Interstitial H in Ba3Si4P6 (P21/m) was studied in r²SCAN with HSE06 band edges, where its (1+/0) charge transition level above the VBM equals 1.07 eV and its donor ionization energy (1+/0) equals 0.01 eV.
A cerium substitutional on zinc in S2TeZn3 (Cc) (site 4a: 0.04 0.24 0.5) was studied in r²SCAN with HSE06 band edges (remark: further charges may be stable), where its (1+/0) charge transition level above the VBM equals 2.44 eV and its donor ionization energy (1+/0) equals 0.14 eV.
Within r²SCAN with HSE06 band edges, an aluminum substitutional on germanium in CuDy3GeSe7 (P63) (remark: further charges may be stable; 4f levels left out) is found to have an acceptor ionization energy (0/1-) of 0.24 eV and a (0/1-) charge transition level below the CBM of 1.79 eV.
Interstitial H in Bi4In2S9 (P-3c1) was studied in DD-RSH-CAM (remark: further charges may be stable), where its (1+/1-) charge transition level above the VBM equals 1.21 eV and its (1+/1-) charge transition level below the CBM equals 0.03 eV.
N on O's site in Ba2PtZrO6 (Fm-3m) was studied in HSE06, where its (1+/0) charge transition level above the VBM equals 1.05 eV, its donor ionization energy (1+/0) equals 2.26 eV, its acceptor ionization energy (0/1-) equals 1.58 eV and its (0/1-) charge transition level below the CBM equals 1.73 eV.
Antimony on the samarium site in O6SbSmSr2 (P21/c) was studied in HSE06 (remark: 4f levels left out), where its (2+/0) charge transition level above the VBM equals 2.91 eV and its (2+/0) charge transition level below the CBM equals 2.72 eV.
Within HSE06, an oxygen substitutional on phosphorus in yttrium pentaphosphide (YP5) (P21/m) (Wyckoff 4f, x = 0.29, y = 0.53, z = 0.4) is found to have a (1+/0) charge transition level above the VBM of 0.67 eV and a donor ionization energy (1+/0) of 0.04 eV.
Indium on the silver site in ordered AgIn0.5Ga0.5Se2 (I-4) (site 2a: 0 0 0) was studied in HSE06 (remark: further charges may be stable), where its (2+/1+) charge transition level above the VBM equals 1.14 eV, its (2+/1+) charge transition level below the CBM equals 0.05 eV, its (1+/0) charge transition level above the VBM equals 1.17 eV and its donor ionization energy (1+/0) equals 0.01 eV.
The nitrogen-hafnium pair (N_{i}–Hf_{Al}) in 2H-aluminum nitride was studied in HSE06, where its (2+/1+) charge transition level above the VBM equals 0.76 eV, its (2+/1+) charge transition level below the CBM equals 4.83 eV, its (1+/0) charge transition level above the VBM equals 1.86 eV, its donor ionization energy (1+/0) equals 3.74 eV, its (0/2-) charge transition level above the VBM equals 4.36 eV and its (0/2-) charge transition level below the CBM equals 1.24 eV.
A nitrogen substitutional on oxygen in gamma-yttrium pyrosilicate (P21/c) (site 2a: 0 0 0) was studied in HSE06, where its (1+/0) charge transition level above the VBM equals 1.26 eV, its donor ionization energy (1+/0) equals 5.47 eV, its acceptor ionization energy (0/1-) equals 2.78 eV and its (0/1-) charge transition level below the CBM equals 3.95 eV.
Within r²SCAN with HSE06 band edges, a carbon substitutional on phosphorus in chalcopyrite ZGP is found to have an acceptor ionization energy (0/1-) of 0.03 eV and a (0/1-) charge transition level below the CBM of 1.86 eV.
Within r²SCAN+rVV10 with HSE06 band edges, N on S's site in HfS3 (Cmcm) (site 8g at 0.2 0.91 0.25) is found to have a (1+/0) charge transition level above the VBM of 0.03 eV, a donor ionization energy (1+/0) of 1.76 eV, an acceptor ionization energy (0/1-) of 1.02 eV and a (0/1-) charge transition level below the CBM of 0.77 eV.
A vanadium substitutional on bismuth in Bi6O20P4Sr (P-1) (2i Wyckoff site with reduced coordinates (0.33, 0.13, 0.51)) was studied in HSE06, where its (2+/1+) charge transition level above the VBM equals 1.59 eV, its (2+/1+) charge transition level below the CBM equals 3.34 eV, its (1+/0) charge transition level above the VBM equals 2.08 eV, its donor ionization energy (1+/0) equals 2.85 eV, its acceptor ionization energy (0/1-) equals 3.49 eV and its (0/1-) charge transition level below the CBM equals 1.44 eV.
Within DD-RSH-CAM, an aluminum substitutional on zirconium in zirconium(IV) sulfide (ZrS2) (R-3m) is found to have a (1+/1-) charge transition level above the VBM of 0.55 eV and a (1+/1-) charge transition level below the CBM of 1.27 eV.
Within DD-RSH-CAM, silicon on the beryllium site in BeCdP4Si2 (I-4) (remark: further charges may be stable) is found to have a (2+/1+) charge transition level above the VBM of 1.24 eV, a (2+/1+) charge transition level below the CBM of 0.85 eV, a (1+/0) charge transition level above the VBM of 1.64 eV and a donor ionization energy (1+/0) of 0.45 eV.
A vacancy on the sulfur sublattice in calcium indium sulfide (CaIn2S4) (Cccm) (8k position, fractional coordinates 0.25, 0.25, 0.18) was studied in DD-RSH-CAM (remark: further charges may be stable), where its (2+/0) charge transition level above the VBM equals 1.73 eV, its (2+/0) charge transition level below the CBM equals 1.87 eV, its (0/2-) charge transition level above the VBM equals 2.89 eV and its (0/2-) charge transition level below the CBM equals 0.70 eV.
A titanium substitutional on hafnium in monoclinic hafnia (P21/c) was studied in HSE06, where its acceptor ionization energy (0/1-) equals 3.60 eV, its (0/1-) charge transition level below the CBM equals 2.12 eV, its (1-/2-) charge transition level above the VBM equals 5.15 eV and its (1-/2-) charge transition level below the CBM equals 0.57 eV.
Interstitial H in MgCd2Se2S (Cmc21) was studied in r²SCAN+rVV10 with HSE06 band edges, where its (1+/1-) charge transition level above the VBM equals 1.88 eV and its (1+/1-) charge transition level below the CBM equals 0.58 eV.
An oxygen substitutional on arsenic in As2Ca2Mg (Cmc21) (site 4a: 0 0.18 0.75) was studied in r²SCAN+rVV10 with HSE06 band edges, where its (1+/0) charge transition level above the VBM equals 1.45 eV, its donor ionization energy (1+/0) equals 0.45 eV, its acceptor ionization energy (0/1-) equals 1.61 eV and its (0/1-) charge transition level below the CBM equals 0.29 eV.
Within r²SCAN with HSE06 band edges, a vacancy on the rubidium sublattice in Mo4O16Rb4Th (C2/c) (8f (0.23, 0.25, 0.65)) is found to have an acceptor ionization energy (0/1-) of 1.41 eV and a (0/1-) charge transition level below the CBM of 3.74 eV.
Within r2SCAN, the nitrogen-boron pair (N_{C}–B_{C}) in 4H-silicon carbide is found to have a (1+/0) charge transition level above the VBM of -0.03 eV.
An iodine substitutional on selenium in AgAuSe3Te (P21/m) (Wyckoff 4f, x = 0.06, y = 0.01, z = 0.29) was studied in HSE06 (remark: further charges may be stable), where its (1+/0) charge transition level above the VBM equals 0.20 eV and its donor ionization energy (1+/0) equals 0.02 eV.
Within HSE06, silicon on the nitrogen site in α-silicon nitride (site 2a: 0 0 0.29) (remark: further charges may be stable) is found to have a (1+/0) charge transition level above the VBM of 3.96 eV, a donor ionization energy (1+/0) of 2.17 eV, an acceptor ionization energy (0/1-) of 4.30 eV and a (0/1-) charge transition level below the CBM of 1.84 eV.
Within DD-RSH-CAM, a hydrogen interstitial defect in Ca2HfO4 (Pbam) is found to have a (1+/1-) charge transition level above the VBM of 4.64 eV and a (1+/1-) charge transition level below the CBM of 2.35 eV.